Simulation summary

CuV2C (space group R-3m) (on the lattice of V2RhC) was studied in mBEEF, where its calculated energy gap equals 0.00 eV.
Within MS2, Ga2MgTe4 (space group P-42m) is found to have a calculated energy gap of 1.00 eV.
Within DFT-HSE06, Cd3PbSe4 (space group I-42m) is found to have a calculated energy gap of 1.83 eV.
ordered InTe0.5S2.5 (space group P1) was studied in DFT-HSE06, where its calculated energy gap equals 2.67 eV.
Within DD-RSH-CAM, Ag2WS4 (space group I-42m) (+3% uniaxial strain along [100], other dimensions held) is found to have a calculated energy gap of 2.54 eV.
Sc3HfAl2C2 (space group P3m1) was studied in LAK, where its calculated energy gap equals 0.00 eV.
Within DFT-HSE06, Co2CaSi2 (space group I4/mmm) (+1% uniaxial strain along [110]) is found to have a calculated energy gap of 0.00 eV.
MgBaRb2Sb2 (space group P-4m2) was studied in DFT-HSE06, where its calculated energy gap equals 1.16 eV.
ordered AgBTe1.5Se0.5 (space group C2) was studied in DFT-HSE06, where its calculated energy gap equals 1.83 eV.
Sn2PdLaSi (space group I4mm) was studied in rev-vdW-DF2, where its calculated energy gap equals 0.00 eV.
Within DFT-HSE06, MnY2ZnMg2 (space group I4mm) is found to have a calculated energy gap of 0.00 eV.
Within DFT-HSE06, TaBiPbBaO6 (space group Cm) (remark: doubtful: this method may have relaxed the cell to another structure than the given one) is found to have a calculated energy gap of 3.72 eV.
Within DFT-HSE06, ordered Ti0.5Zr1.5Ga (space group Fmm2) (on the lattice of HfZr3Ga2) is found to have a calculated energy gap of 0.00 eV.
Within HISS, PdCu3 (space group R-3m) is found to have a calculated energy gap of 0.00 eV. Experiment gives PdCu3 (Fm-3m) a band gap of 0 eV (a metal, no gap).
Within PBEsol+DMFT, NiAgP (space group F-43m) is found to have a calculated energy gap of 0.00 eV.
RbHS (space group Cmcm) (at 3 GPa) was studied in DFT-r2SCAN, where its calculated energy gap equals 3.84 eV.